Simulation summary

r2SCAN+D4 gives TbB [Cmcm] a formation energy per atom of -0.48 eV atom⁻¹.

r²SCAN predicts that RuV8 [I4/mmm] has a formation energy per atom of -0.17 eV atom⁻¹.